We ran DFT (LDA) on cerium-doped tetragonal HfO₂ (space group P42/nmc) with clustered, neighbouring dopants occupying 12.5% of the cation sites (Hf₂₈Ce₄O₆₄ supercell, cell shape and volume relaxed to zero stress) (remark: not checked against measurements; the tetragonal cell is distorted, and is tetragonal only on average) and found that its calculated E_gap (counting any defect levels) is 2.23 eV. When a surface Al atom (bonded to 6 Ru and 3 Al, and to 2 O and Ru of the adsorbate; 0.1 Å below the adsorbate-free surface's top heavy atom; one of 2 alike) beside intact adsorbed RuO4 on pristine RuAl(110) (adsorption density 1.00 nm⁻²) is calculated with RPBE ΔSCF on r²SCAN+rVV10 geometries (remark: its lab check passed, but had no case like this; partly dissociated, with a bond stretched by over 18%; its calibration, in a metal, may not carry over; at best metastable, as a reacted form is lower), the E_B(Al 2p3/2) (E_F = 0, calibrated to one experimental line) is 72.67 eV. We ran CCSD(T)//ωB97X-D3(BJ) on the exchange reaction GeCl₄(g) + AlI₃(g) → GeCl₃I(g) + AlClI₂(g) (remark: not checked against measurements; its basis overbinds saddles with such heavy atoms, so the barrier is probably too low) and found that its H(TS) − H(separated reactants) at 298 K on the singlet (S = 0) surface is 41.2 kJ mol⁻¹. We ran ωB97M-V//ωB97X-D3(BJ) on gaseous TaCl4(NH3) (name: amminetetrachlorotantalum) (remark: not checked against measurements) and found that its AIE is 6.82 eV.